| crystal | system | method | remark | core-level Ga 2p3/2 binding-energy shift (relative to the substrate's own line) [eV] |
|---|---|---|---|---|
| pristine (010) facet of β-phase Ga2O3 | surface Ga atom (bonded to 4 O; level with the adsorbate-free surface's top heavy atom; one of 2 alike) beside intact adsorbed HCOOH, surface coverage 0.73 nm⁻² | HSE06 ΔSCF on r²SCAN+rVV10 geometries | its lab check passed, but had no case like this; the surface is metastable, as it has a lower form; at best metastable, as a reacted form is lower; a bond of the surface opens | 0.06 |